Computed values

crystal  symmetry  theory  remark  result
Sr2CaZn9  R-3m  DFT-r2SCAN  metallic, and in good metals electrons carry most of the heat  B/G 2.37; speed of longitudinal sound waves 3.84 km/s; shear sound velocity 2.00 km/s; average elastic wave velocity vm 2.23 km/s; Debye temperature (ΘD) 247 K; theoretical minimum κL 0.60 W/(m·K)
MgCo2Mn4O12  C2  r²SCAN+U+rVV10 shifted to the HSE06 gap  -  photon energy hν at the 1 per micron onset of direct absorption 3.48 eV; computed optical absorption onset relative to Eg 0.24 eV; photon energy hν at the 10 per micron onset of direct absorption 3.87 eV; direct-transition absorption coefficient α(589 nm) 0.00 per μm; theoretical maximum power conversion efficiency of a 0.5 μm thick solar cell from direct absorption 1.3 %
Li2CeCoF8  Cmmm  r²SCAN+U  -  Co local moment 2.61 μB
Ta3W2Mo  P4/mmm  DFT-r2SCAN  -  C_abs/V of a small sphere in water (400–700 nm) 14 μm²/μm³; C_abs/V of a small sphere in water (700–1350 nm) 4.3 μm²/μm³